Computed values

We ran rev-vdW-DF2 on Al(C2H5)3* → Al(C2H5)2* + C2H5* on RuAl(100) with Al termination and a CO precoverage of 7.4 per nm² (in-plane cell area 1.07 nm²) (remark: the barrier may be too high, as the path starts above the reactants' lowest state; the surface itself rearranges; the layer rearranges into a higher form than its reference, and a lower one may exist; an earlier saddle may be higher) and found that its breaking Al-C bond distance at the TS is 3.37 angstrom, its ν_imag of the transition state (magnitude, slab frozen) is 43 1/cm, its net Bader charge on the adsorbate in the activated complex is 0.15 e and its ZPE correction to E_a,fwd is 0.04 eV.